Calculated properties

SrAg2Al2 (1 1 0) [P4/nmm], 4.4 Å film; r2SCAN meta-GGA; γ_surf: 0.90 J m-2
Pd2NiTe6 (10-10) [P-31m], 11.9 Å film; r2SCAN meta-GGA; γ_surf: 0.59 J m-2
Y3PtIn3Sn2 (10-10) [P-62m], 19.5 Å film; optPBE-vdW (remark: doubtful: it includes the strain energy of another functional's geometry); γ_surf: 0.69 J m-2
CeAl2Ge2 (10-11) [P-3m1], 9.7 Å film; DFT-LDA (remark: doubtful: it includes the strain energy of another functional's geometry); γ_surf: 0.87 J m-2
Hg3SeTe2 (0 1 0) [Imm2], 13.6 Å film; DFT-LDA (remark: doubtful: it includes the strain energy of another functional's geometry); γ_surf: 0.31 J m-2
CaHgO2 (11-20) [P63/mmc], 7.1 Å film; DFT-LDA (remark: doubtful: it includes the strain energy of another functional's geometry); γ_surf: 0.74 J m-2
NaSO2 [P2/c], (001) surface, 11.5 Å film; r2SCAN meta-GGA (remark: doubtful: it includes the strain energy of another functional's geometry); γ_surf: 0.52 J m-2
Nb4SnC2S (11-20) [P-6m2], 6.5 Å film; PET-OMat-S (machine-learned potential); γ_surf: 1.93 J m-2
MgTi4N5 (0 1 0) [Immm], 8.4 Å film; PET-MAD-S 1.6 (machine-learned potential); γ_surf: 1.36 J m-2
Ag2In3 (1 0 0) [P4/mbm], 3.7 Å film; mBEEF (remark: doubtful: it includes the strain energy of another functional's geometry); γ_surf: 0.50 J m-2
Pd4CuIn (0 1 0) [C2/m], 7.6 Å film; PET-MAD-S 1.6 (machine-learned potential); γ_surf: 1.60 J m-2
Ta4C2N (11-20) [R-3m], 7.8 Å film; DFT (PBEsol); γ_surf: 3.41 J m-2
Ba2SnTe3 (11-20) [P-3m1], 7.1 Å film; r2SCAN meta-GGA; γ_surf: 0.52 J m-2
Mg2TaN3 (1 0 0) [Cmc21], 5.1 Å film; r2SCAN meta-GGA; γ_surf: 1.36 J m-2
Ti2Ge [I4/mcm], (101) surface, 3.9 Å film; HSE06 hybrid DFT (remark: doubtful: it includes the strain energy of another functional's geometry); γ_surf: 1.97 J m-2
SrCaMgAsSb (1 0 0) [Cmc21], 6.7 Å film; BLYP (remark: doubtful: it includes the strain energy of another functional's geometry); γ_surf: 0.73 J m-2
Sr6Rh2Ag [P-31m], (10-10) surface, 12.7 Å film; PET-OMat-S (machine-learned potential); γ_surf: 0.44 J m-2
BaMgS2 [Pnma], (001) surface, 6.9 Å film; rev-vdW-DF2 (remark: doubtful: it includes the strain energy of another functional's geometry); γ_surf: 0.69 J m-2
YbNi4P2 [P42/mnm], (001) surface, 5.3 Å film; r2SCAN meta-GGA; γ_surf: 1.89 J m-2
PtNi3Al6 [P3m1], (11-20) surface, 4.1 Å film; HSE06 hybrid DFT (remark: doubtful: it includes the strain energy of another functional's geometry); γ_surf: 1.77 J m-2
ZrPo (10-10) [P63/mmc], 13.0 Å film; BEEF-vdW (remark: doubtful: it includes the strain energy of another functional's geometry); γ_surf: 0.35 J m-2
Y4RuNi3 (1 1 0) [P4/mmm], 4.7 Å film; DFT (PBEsol); γ_surf: 1.21 J m-2
Mn4GeS8 (0 0 1) [F-43m], 9.3 Å film; DFT (PBEsol); γ_surf: 0.30 J m-2
Sc3SeS2 (0 0 1) [Immm], 11.1 Å film; DFT (PBEsol); γ_surf: 1.30 J m-2